Simulation summary

HSE06 run on diamond cubic Si (Fd-3m), Sn on Si's site next to interstitial C, charge -1, spin 1/2, about Cs symmetry, nucleus: Si with 4 Si at 2.35 to 2.36 Å, 4.17 Å from the atom with the most spin (remark: probably depends on the cell's size; the isotropic part lacks core polarization) finished: ²⁹Si Fermi contact term = -21.7 MHz, anisotropic part b of the silicon-29 hyperfine interaction (where A∥ = a + 2b) = -0.23 MHz